Simulation summary

Cu5Pd4 [I4/mmm], (110) face, t_film = 22.6 Å; DFT-PBEsol; electron work function: 4.9 eV
In5PdSc [P4/mmm], neutral oxygen interstitial (O_i), supercell of 28 atoms; DFT-r2SCAN; max. displacement of host atoms: 0.256 Å
BaCu2GeS3Se [P1]; LC-ωPBE+SOC; calculated largest eigenvalue gap in the neighborhood of the Fermi level: 6.543 eV; calculated energy separation between the highest filled and lowest empty states: 6.543 eV
B2CaIr2 [Fddd], (010) face, t_film = 6.9 Å; DFT-HSE06 (remark: doubtful: it includes the strain energy of another functional's geometry); surface formation energy: 2.1 J m-2
Pd8Ta [I4/mmm], (100) face, t_film = 8.2 Å; DFT-HSE06 (remark: doubtful: it includes the strain energy of another functional's geometry); surface formation energy: 1.8 J m-2
Hf2AlB6 [P6/mmm], (10-10) surface, 4.6 Å film; DFT-HSE06; density of states N(E) averaged over approximately EF ± 0.2 eV: 0.323 states/eV per atom
AgCaPdSi2 [I-4m2], (100) face, t_film = 8.4 Å; DFT-HSE06 (remark: doubtful: it includes the strain energy of another functional's geometry); surface formation energy: 1.1 J m-2
Co2NiRu3 [P3m1]; DFT-PBEsol; formation energy from the elements: 0.1 eV per atom
Ag5Au6Sn [C2/m], (010) face, t_film = 13.1 Å; HSE12s (remark: doubtful: it includes the strain energy of another functional's geometry); surface formation energy: 0.9 J m-2
AgS6V3 [R-3]; rMS-RPBEl (remark: doubtful: it includes the strain energy of another functional's geometry); formation energy from the elements: -0.6 eV per atom
MgNbRuAl [F-43m], (110) surface, 8.8 Å film; HISS (remark: doubtful: it includes the strain energy of another functional's geometry); surface formation energy: 2.2 J m-2
Mo4Ta5W [P4/mmm]; EAM (force field); G_VRH: 89.82 GPa; modulus of elasticity (Hill average): 237.4 GPa; C11: 319.8 GPa; C12: 173.0 GPa; C13: 173.3 GPa; C33: 320.3 GPa
S10Ti2Zr3 [C2/m], sheet, 1-layer slab; HSE06+D3(BJ); conduction band minimum below the vacuum level: 5.4 eV
Mg3SnZn2 [P4/mmm], (110) face, t_film = 4.7 Å; r2SCAN+SOC (remark: doubtful: it includes the strain energy of another functional's geometry); surface formation energy: 0.6 J m-2
I5K2Li3 [C2/m], zinc on the lithium site (Zn_Li) (4-fold site), 1/9 substitution; DFT-r2SCAN; calculated largest eigenvalue gap in the neighborhood of the Fermi level: 2.372 eV; calculated energy separation between the highest filled and lowest empty states: 0.780 eV
Hf6NiSe2 [P31m], neutral hydrogen interstitial (H_i), supercell of 27 atoms; TM; density of states N(E) averaged over approximately EF ± 0.4 eV: 0.595 states/eV per atom
Hf2S4Se2Ta [Cm]; rVV10; atomic volume: 23 A^3/atom
Si4C3Ge [Pmc21], (010) surface, 11.3 Å film; DFT-r2SCAN; conduction band minimum below the vacuum level: 4.7 eV
AuBa2Mg [R3m]; vdW-DF-C09 (remark: doubtful: it includes the strain energy of another functional's geometry); formation energy from the elements: -0.3 eV per atom
Ca2N5W2 [C2/m]; rMS-RPBEl; density of states N(E) averaged over approximately EF ± 0.2 eV: 0.173 states/eV per atom
CuGa2PSSe [C2221]; TM; atomic volume: 20 A^3/atom
BaSi2-type BaGe2; DFT-r2SCAN; lattice parameter a: 9.173 Å; unit cell dimension b: 6.846 Å; c-axis lattice parameter: 11.70 Å
CuF5Zn [C2/c], neutral fluorine vacancy defect (v_F) (site 1 of 3), supercell of 28 atoms; HSE12 (remark: not the ground state); calculated energy separation between the highest filled and lowest empty states: 0.000 eV; net magnetic moment of the simulation cell (spin only): 5 μ_B; highest spin moment of any atom: 1.362 μ_B
CGaTa2 [R3m]; DFT-PBEsol; density of states N(E) averaged over approximately EF ± 0.4 eV: 0.314 states/eV per atom
Cd3HgS2Te2 [P3m1]; Stillinger-Weber (force field); lowest q = 0 optical phonon frequency ν_opt (minus sign if imaginary): 36.47 cm-1
NNbO3Zr [P21], (100) face, t_film = 14.9 Å; DFT-HSE06; calculated direct band gap: 3.875 eV
δ′-NTi2, tantalum on the titanium site (Ta_Ti), 1/20 substitution; optB88-vdW; density of states N(E) averaged over approximately EF ± 0.4 eV: 0.504 states/eV per atom
BeO6V2 [C2], neutral native beryllium interstitial (Be_i), supercell of 36 atoms; PBE0; calculated largest eigenvalue gap in the neighborhood of the Fermi level: 3.276 eV; calculated energy separation between the highest filled and lowest empty states: 3.276 eV; net magnetic moment of the simulation cell (spin only): 2 μ_B
BaIrRhCu [R3m], neutral Cu interstitial, 32-atom cell, from the pure elements; DFT-PBEsol (remark: doubtful); formation energy: 1.0 eV
Ga2MgZn6 [Immm], (010) face, t_film = 14.9 Å; BLYP; density of states N(E) averaged over approximately EF ± 0.2 eV: 0.284 states/eV per atom
Al2CuISe3 [Cm], (010) face, t_film = 5.8 Å; r2SCAN+D3(BJ)-ATM; conduction band minimum below the vacuum level: 4.6 eV
La2O6PtZn [R-3]; HISS+SOC; calculated direct band gap: 4.488 eV